Calculated properties

According to rev-vdW-DF2, rhombohedral NaHTe (R3m) has a magnetic moment of 0.00 μ_B/atom.
At the GGA-PBEsol level, tetragonal SrLa3Cd2 (P4/mmm) shows a magnetic moment of 0.00 μ_B/atom.
According to r²SCAN, monoclinic sodium antimonite (Cc) has a magnetic moment of 0.00 μ_B/atom.
According to r²SCAN, tetragonal CeCoPt4Si (P4/mmm) has a magnetic moment of 0.00 μ_B/atom.
According to r²SCAN, orthorhombic vanadium monohydride (Cccm) has a magnetic moment of 0.00 μ_B/atom.
At the GGA-PBEsol level, cubic LuRh7 (Fm-3m) shows a magnetic moment of 0.00 μ_B/atom.
According to r²SCAN, tetragonal HoZnSiH (P4/nmm) (remark: 4f moments left out) has a magnetic moment of 0.00 μ_B/atom.
At the r2SCAN+D4 level, trigonal HgAs2 (P-3m1) shows a magnetic moment of 0.00 μ_B/atom.
According to HSE06+D3, monoclinic HfZrSe6 (Pm) has a magnetic moment of 0.00 μ_B/atom.
According to r²SCAN, tetragonal WGeSi (P4/nmm) has a magnetic moment of 0.00 μ_B/atom.
According to r2SCAN+U, tetragonal K3CoO4 (I-42m) has a magnetic moment of 0.00 μ_B/atom.
According to r²SCAN, Li2RuZn (Pmmm) has a magnetic moment of 0.00 μ_B/atom.
At the GGA-PBE level, hexagonal NaZrS2 (P63/mmc) shows a magnetic moment of 0.18 μ_B/atom.
According to GGA-PBEsol, tetragonal BaSi4 (I4/mmm) has a magnetic moment of 0.00 μ_B/atom.
At the r²SCAN level, tetragonal Pa3Ir (I-42m) shows a magnetic moment of 0.00 μ_B/atom.
At the HSE level, trigonal SrCa2Sc6O12 (P-3) shows a magnetic moment of 0.00 μ_B/atom.
At the r²SCAN level, LuPt2Ga2 (I4/mmm) shows a magnetic moment of 0.00 μ_B/atom.
According to r²SCAN, K4CaZnTe4 (I222) has a magnetic moment of 0.00 μ_B/atom.
According to r2SCAN+rVV10, Be2B3P7O24 (P2/c) has a magnetic moment of 0.00 μ_B/atom.
At the r²SCAN level, hexagonal LaPd2Al3 (P6/mmm) shows a magnetic moment of 0.00 μ_B/atom.
At the r2SCAN+D4 level, trigonal CdSbBr2 (P-3m1) shows a magnetic moment of 0.00 μ_B/atom.
According to r²SCAN, orthorhombic SrYSi2 (Amm2) has a magnetic moment of 0.07 μ_B/atom.
According to rev-vdW-DF2, Bi2TeBr (R-3m) has a magnetic moment of 0.00 μ_B/atom.
According to r2SCAN+rVV10, triclinic Ge2P2S6 (P-1) has a magnetic moment of 0.00 μ_B/atom.